{"formula": "initially bare tetragonal SrTiO3(001), SrO-ended, after adsorbing 7.4 HCl per nm²", "case": "1.21 nm² cell", "xc": "r2SCAN+rVV10", "remark": "a rebuilt layer, which a real surface needn't reach; from a provisional projection", "⟨ICOHP⟩ of intact Ti–O back bonds, before modification, surface Ti sites taking up 1 added Cl [eV]": -4.44, "final-state average ICOHP of the unbroken back bonds to O of surface Ti atoms having 1 added Cl neighbours [eV]": -5.07}
{"formula": "initially clean rutile GeO2(110) with 1.9 adsorbed HBr molecules per nm²", "case": "1.07 nm² cell", "xc": "r2SCAN+rVV10", "remark": "from a provisional projection; sensitive to the slab's thickness", "⟨ICOHP⟩ of intact Ge–O back bonds, before modification, surface Ge sites taking up 1 added Br [eV]": -6.25, "final-state average ICOHP of the unbroken back bonds to O of surface Ge atoms having 1 added Br neighbours [eV]": -5.29}